Simulation summary

When Ca6N2Te3 [R-3c, No. 167] is calculated with r2SCAN+rVV10, the mean Bader charge (Ca) is 1.42 e, the mean Bader charge (N) is -1.99 e and the mean Bader charge (Te) is -1.52 e.

We ran r2SCAN+U on Na2CaMnAl2P2O10H2F4 [P-1, No. 2] and found that its mean Bader charge (O) is -1.58 e and its mean Bader charge (F) is -0.89 e.

We ran r²SCAN on GeV4Te4S4 [F-43m, No. 216] and found that its mean Bader charge (Ge) is 0.41 e, its mean Bader charge (V) is 1.36 e, its mean Bader charge (Te) is -0.49 e and its mean Bader charge (S) is -0.98 e.

When Rh2Ta [I41/amd, No. 141] is calculated with r²SCAN, the mean Bader charge (Ta) is 1.44 e and the mean Bader charge (Rh) is -0.72 e.

We ran r2SCAN+rVV10 on CaAgNaBr4 [Imma, No. 74] and found that its mean Bader charge (Na) is 0.87 e, its mean Bader charge (Ag) is 0.52 e, its mean Bader charge (Ca) is 1.56 e and its mean Bader charge (Br) is -0.74 e.

When CrCu3S4 [P-43m, No. 215] is calculated with r²SCAN, the mean Bader charge (Cu) is 0.57 e, the mean Bader charge (Cr) is 1.24 e and the mean Bader charge (S) is -0.73 e.

We ran r²SCAN on Zn2La [P-62m, No. 189] and found that its mean Bader charge (La) is 1.18 e and its mean Bader charge (Zn) is -0.59 e.

We ran r²SCAN on Sn2IrRhTa2 [Pm, No. 6] and found that its mean Bader charge (Ta) is 1.44 e, its mean Bader charge (Rh) is -1.52 e, its mean Bader charge (Ir) is -1.90 e and its mean Bader charge (Sn) is 0.27 e.

We ran r²SCAN on KTe3O6F [R-3, No. 148] and found that its mean Bader charge (K) is 0.89 e, its mean Bader charge (Te) is 2.43 e, its mean Bader charge (O) is -1.23 e and its mean Bader charge (F) is -0.80 e.

When RuTiHf [Imma, No. 74] is calculated with r²SCAN, the mean Bader charge (Hf) is 1.19 e, the mean Bader charge (Ti) is 0.79 e and the mean Bader charge (Ru) is -1.98 e.

We ran r2SCAN+U on TlFe2SnO6 [P1] and found that its mean Bader charge (Tl) is 1.61 e, its mean Bader charge (Fe) is 1.70 e, its mean Bader charge (Sn) is 2.52 e and its mean Bader charge (O) is -1.25 e.

We ran r²SCAN on Cd2MgSc [Fm-3m, No. 225] and found that its mean Bader charge (Sc) is 1.40 e, its mean Bader charge (Mg) is 1.52 e and its mean Bader charge (Cd) is -1.46 e.